optB88-vdW//rev-vdW-DF2 predicts that the reaction N2H4* → NH2NH* + H* on Mo(110) precovered with 3.6 Br per nm² (1.12 nm² cell) (remark: the same calculation in rev-vdW-DF2 missed its lab check on clean surfaces' barriers; any barrier to entering the layer is left out) has an Ea,app (from the gas-phase reactant) of -1.08 eV.
optB88-vdW//rev-vdW-DF2 gives the reaction NH3* → NH2* + H* on Ru(0001) precovered with 1.9 chd per nm² (1.59 nm² cell, chd: 1,3-cyclohexadiene) (remark: the same calculation in rev-vdW-DF2 missed its lab check on clean surfaces' barriers; any barrier to entering the layer is left out) an Ea,app (from the gas-phase reactant) of 0.19 eV.